Calculations on MgZnGe2As4 [Pc, no. 7] with rev-vdW-DF2 yield a CBM effective mass of 0.04 m0.

Calculations on Ti5Te [C2/m, no. 12] with PBEsol yield a N(E) within ~0.2 eV of E_F of 1.187 states/eV per atom, a shear modulus (VRH average) of 53.04 GPa, a VRH-averaged elastic modulus E of 138.5 GPa, a polycrystalline Poisson's ratio ν (Hill average) of 0.306, a polycrystalline longitudinal elastic wave velocity v_l of 5.662 km/s and a transverse elastic wave velocity in the polycrystal of 2.994 km/s.